Q: What does DFT-r2SCAN give for monoclinic BaNb6ZnO9 (Cm) (close pair)?
A: The shortest distance between the two Zn atoms is 2.936 Å.

Q: What does DFT-r2SCAN give for monoclinic Y3Cu9ZnGa5 (C2/m) (close pair)?
A: The shortest distance between the two Zn atoms is 2.997 Å.

Q: What does DFT-r2SCAN give for ZnCo5Al3Si6 (C2/m) (close pair)?
A: The shortest distance between the two Zn atoms is 2.682 Å.

Task: estimate the r2SCAN+rVV10 result for triclinic Ba7Tl12Zn2S14 (P1) (close pair).
Answer: shortest distance between the two Zn atoms 2.494 Å

Task: estimate the DFT-r2SCAN result for monoclinic ordered Sr3Ga4.5Al6.5Zn (C2) (middle pair).
Answer: shortest distance between the two Zn atoms 3.182 Å

Q: What does DFT-r2SCAN give for triclinic V9Zn2Si16 (P1) (far pair)?
A: The shortest distance between the two Zn atoms is 4.087 Å.

Task: estimate the DFT-PBEsol result for triclinic Mn2ZnGa9 (P1) (far pair).
Answer: shortest distance between the two Zn atoms 4.274 Å